Computed values

Crystal	Space group	Case	Theory	Remark	Result
initially bare AlN(10-10), after replacing 3.2 N per nm² by 3 F each	-	reaction N(surface) + 3 HF(g) → 3 F(surface) + NH3(g), 0.93 nm² cell	rev-vdW-DF2//r2SCAN+rVV10	not checked against measurements	average reaction energy from zero to this coverage -5.70 eV; coverage-averaged reaction energy, 2.2 nm⁻² → this coverage -4.84 eV
a-InGaZnO4	-	O atom (bonded to 1 In and 2 Ga; 3.02 Å from the defect) at an O vacancy (charge +2; the missing O was bonded to 2 In and 1 Ga; nearest metals In at 2.3 Å, In at 2.5 Å, Ga at 3.0 Å, In at 3.2 Å and Ga at 3.4 Å)	r2SCAN	not checked against measurements; a learned potential made the glass; without the cell's charged background, about 0.2 eV higher per unit of positive charge; with the core hole its sign may differ	O 1s binding energy shift in the initial-state approximation, relative to the O mean in the pristine film 0.61 eV; ΔE_B(O 1s, initial state) with respect to the same site in the defect-free cell 0.12 eV
gaseous Mo(C6H6)(CO)3	-	from the crystal with space group P21/m, 2 formula units per primitive cell	rev-vdW-DF2	-	total dipole moment μ_tot 6.41 D; minimum harmonic wave number 7 cm-1; mean distance between bonded molybdenum and carbon atoms 2.233 Å
tetragonal WSi2	I4/mmm	boron at the silicon position (BSi)	RPBE + defect scattering theory	not checked against measurements; only the initial slope, as a whole at.% may add far less; may not be converged with the cell's size	direction-averaged residual resistivity per atomic percent in the dilute limit 7.50 μΩ cm per at.%
hexagonal Ti	P63/mmc	silver diffusion by exchange with a vacancy, on Ti's site, paired with a vacancy of Ti	r2SCAN	not checked against measurements	barrier to migration parallel to the (001) plane 0.82 eV; upper limit on the migration energy for diffusion in all three dimensions 1.02 eV; peak energy of the highest impurity–vacancy exchange step, measured from the most strongly bound impurity–vacancy pair 0.82 eV; vacancy–solute binding energy, positive for attraction 0.21 eV
short-circuited Pt(001)/PbTiO3(001)/Pt(001) capacitor with a tetragonal P4mm film	-	17 cation planes thick, ending in PbO, at -1% biaxial strain, fcc Pt strained to fit the film, abrupt single-domain model	PBEsol on r2SCAN+rVV10 geometries	the same calculation in HSE06 missed its lab check	Φ_n (P pointing away from the interface) 1.17 eV; E_C − E_F at the interface that the polarisation points towards 0.79 eV; hole injection barrier at the electrode from which the polarization points away 0.53 eV; hole barrier height for polarization directed toward the interface 0.91 eV
Si2H6* → 2 SiH3* on Si-precovered Mo(110) (10.7 Si/nm²)	-	1.12 nm² cell	harmonic transition-state theory on rev-vdW-DF2	this method missed its lab check on clean surfaces' barriers	log₁₀ of the forward rate constant k_f (s⁻¹) at 200 °C 4.6; log₁₀ of the forward rate constant k_f (s⁻¹) at 300 °C 5.8; log₁₀ of the forward rate constant k_f (s⁻¹) at 400 °C 6.7; log₁₀(k_−1/s⁻¹), reverse step, per site with θ = 1 for each reacting adsorbate, T = 300 °C -4.9; reactive sticking coefficient at 300 °C (log10) -6.2
Cl-Si(100) (2×1, singly terminated dimer atoms) relative to a-SiO2 at a surface OH coverage of 4.1 nm⁻²	-	initial uptake of GeH4 with no inhibitor, precursor at 10 Pa	transition-state theory on optB88-vdW//r2SCAN+rVV10 (no better than guessing on published processes)	r2SCAN+rVV10 missed its lab check on sticking probabilities; first steps on ideal surfaces, not a film's selectivity; one patch of a glass that a learned potential made; the limits are for a further step that takes 1 s or no time; the reference surface relaxed to a lower form; the slab has a lower form; this approach missed its lab check on selectivity; uptake on Cl-terminated Si is rough	decadic logarithm of the rate of uptake on Cl-terminated Si normalised to that on SiO2 (lower bound, 400 °C) -6.6; decadic logarithm of the rate of uptake on Cl-terminated Si normalised to that on SiO2 (lower bound, 500 °C) -7.3; decadic logarithm of the rate of uptake on Cl-terminated Si normalised to that on SiO2 (lower bound, 600 °C) -8.0; upper limit of log10 selectivity (ratio of uptake rates) for Cl-terminated Si over SiO2 at 400 °C -0.7; upper limit of log10 selectivity (ratio of uptake rates) for Cl-terminated Si over SiO2 at 500 °C -0.5; upper limit of log10 selectivity (ratio of uptake rates) for Cl-terminated Si over SiO2 at 600 °C -0.4
N on O's site in a stack of monoclinic HfO2(010) between W(110) electrodes	-	1.5 Å from the electrode's outer plane at interface 1, at a site bonded to 1 Hf + 2 W, 9.4×10¹³ per cm²	LAK	one site in one model; the defect moves or rebonds away from this site; includes a wider rearrangement of the stack; not checked against measurements	defect formation energy at the electrode Fermi level, referenced to N2 and O2 molecules 2.23 eV
Pca2₁ Hf0.5Zr0.5O2 with 3.12% Mg on cation sites, compensated by vacancies on 1.56% of O sites	-	(111) film at +2% biaxial strain, one quasi-random Zr16Hf15MgO63 cell, single domain, axis 1 the long one and 3 along the polarization as counted from fluorite	r2SCAN	not checked against measurements	piezoelectric charge constant d33,f of a clamped film, perpendicular to the film plane -0.37 pm/V
(0001) surface of wurtzite CoO bearing 5.7 bridging OH groups per square nanometre, representing cobalt native oxide	-	reaction BuPO3H2 → O2P(OH)Bu* + H* (by O-H scission; BuPO3H2 = butylphosphonic acid), 1.40 nm² cell, gas at 10 Pa	transition-state theory on r2SCAN+rVV10	this method missed its lab check on sticking probabilities; an upper limit; no saddle was found	log10 of the net rate per site in s⁻¹ at 150 °C, ignoring competing reactions 4.3; log10 of the net rate per site in s⁻¹ at 250 °C, ignoring competing reactions 4.3; log10 of the net rate per site in s⁻¹ at 350 °C, ignoring competing reactions 4.3; log10 of the net rate per site in s⁻¹ at 450 °C, ignoring competing reactions 3.8
monoclinic HfO2	-	zirconium–nitrogen complex (Zr_Hf–N_i), charge -1, at a 3-fold site of O, C1 symmetry, local vibrational mode: the only one, mainly a stretch of O-N	RPBE at r2SCAN's lattice	its lab check passed, but had no case like this	ν_harm 852 cm-1
Si substituting for Ti at the metastable form of the coincidence interface of C54 TiSi2(001) with N-terminated TiN(111)	-	one antisite atom per 1.38 nm², matched at 7:19 surface cells, rotated by 4.2°, TiN strained by -3.1% and -3.6%, with a the shortest axis and c the longest	r2SCAN	this method missed its lab check; an idealized interface, with no sites tried inside the TiN; the clean interface may be only metastable; the fracture surfaces are metastable; the host has moments that may be an artifact; the conductor would break within itself first	Rice–Wang ΔW_sep per antisite atom, antisite on the TiN fracture surface (negative = embrittling) -4.31 eV; change in the work of separation per unit area for an antisite atom on the TiN fracture surface -0.50 J/m^2
amorphous In-Ga-Zn oxide (In:Ga:Zn = 1:1:4)	-	O atom (bonded to 4 Zn; 3.91 Å from the defect) at an O vacancy (charge +2; the missing O was bonded to 4 Zn; nearest metals Zn at 2.0 Å, Zn at 2.1 Å, Zn at 2.2 Å, Zn at 2.8 Å and Zn at 3.3 Å)	HSE06 on r2SCAN geometries	such values missed their lab check; a learned potential made the glass; the sign means little, as η is near 1	C_Q(¹⁷O) -2.84 MHz
W adatoms on a W(110) slab	-	1.14 nm² cell	rev-vdW-DF2	a forced packing, past saturation	work function Φ at 15.8 nm⁻² 4.93 eV; q_Bader per adsorbate (average, 15.8 nm⁻²) -0.08 e
gas-phase elimination of atomic hydrogen from GeHFCl⁺ yielding GeFCl⁺	-	-	ωB97M-V//ωB97X-D3(BJ)	not checked against measurements	dissociation energy (T = 0 K) 3.32 eV
a-Ga2O3	-	Ga atom (bonded to 5 O; 2.91 Å from the defect) (the higher in shift of 2 such) at an O vacancy holding two H (charge 0; as two H on metals; the missing O was bonded to 3 Ga; nearest metals Ga at 1.6 Å, Ga at 1.8 Å, Ga at 2.7 Å, Ga at 2.8 Å and Ga at 3.4 Å)	r2SCAN	not checked against measurements; a learned potential made the glass; with the core hole its sign may differ	Ga 1s binding energy shift in the initial-state approximation, relative to the Ga mean in the pristine film -0.05 eV; ΔE_B(Ga 1s, initial state) with respect to the same site in the defect-free cell 0.07 eV
adsorbed BCl3 on clean CoSi2(111) with a Si–Co–Si triple layer as the outermost layer	-	coverage 0.91 per nm², intact	r2SCAN+rVV10	at best metastable, as a reacted form is lower in r2SCAN+rVV10	substrate deformation energy E_def,sub 0.10 eV; ΔE_def of the adsorbate 3.14 eV; E_int between the deformed adsorbate and surface -3.90 eV; nonlocal vdW term of the adsorption energy -0.45 eV; ΔZPVE upon adsorption -0.03 eV; largest harmonic wavenumber of the adsorbed species 562 cm-1
amorphous Al2O3 film surface with an areal OH density of 7.2/nm²	-	reaction O-[C4H12NSi]* + Mo(NtBu)2(NMe2)2 → O-Mo(NtBu)2(NMe2)* + [C4H12NSi]NMe2 (Mo(NtBu)2(NMe2)2 = bis(tert-butylimido)bis(dimethylamido)molybdenum) at a full inhibitor layer of bis(dimethylamino)dimethylsilane (bound by SiMe2(NMe2)2 + H* → SiC4H12N* + C2H7N; 1.8 per nm²), less one molecule per cell,, 1.11 nm² cell, gas at 10 Pa	transition-state theory on r2SCAN+rVV10	not checked against measurements; an unconfirmed saddle; crowded by its periodic images; one patch of a glass that a learned potential made; other bonds change too; the slab has a lower form; with estimated vibrations	log10 of the net rate per site in s⁻¹ at 150 °C, ignoring competing reactions -12.6; log10 of the net rate per site in s⁻¹ at 250 °C, ignoring competing reactions -11.7; log10 of the net rate per site in s⁻¹ at 350 °C, ignoring competing reactions -11.1
m-ZrO2	-	oxygen self-interstitial (O_i), charge -1, spin 1/2, about C1 symmetry, nucleus: Zr with 8 O at 2.08 to 2.33 Å, 2.11 Å from the atom with the most spin	DD-PBE0 on HSE06 geometries	this charge is never the stable one; the isotropic part is numerically unsure by about 3 MHz; the isotropic part lacks core polarization	isotropic hyperfine parameter a for zirconium-91 14.8 MHz
gaseous IrF2Cl2	-	name: dichlorodifluoroiridium	r2SCAN-D4//ωB97X-D3(BJ)	not checked against measurements	electron affinity (vertical) 3.86 eV; adiabatic EA 4.04 eV; anion VDE 4.19 eV
HfN	Fm-3m	Ag migration by the vacancy mechanism, on Hf's site, paired with a vacancy of Hf	PBEsol on r2SCAN geometries	not checked against measurements	vacancy–solute binding energy, positive for attraction 0.01 eV
ScSi	Cmcm	C on Si's site	LAK + defect scattering theory	not checked against measurements	direction-averaged residual resistivity per atomic percent in the dilute limit 10.7 μΩ cm per at.%
CuAu-type InGaAs2	-	tin at the indium position (SnIn), In and Ga in alternate (001) planes (the real alloy is mostly random), charge +1, atom: Ga with 4 As at 2.47 to 2.52 Å, 4.2 Å from the defect	PBEsol ΔSCF on r2SCAN geometries	such values missed their lab check, which had only other elements; one k-point can split like atoms by about 0.3 eV	ΔBE(Ga 2p) vs. defect-free bulk 0.23 eV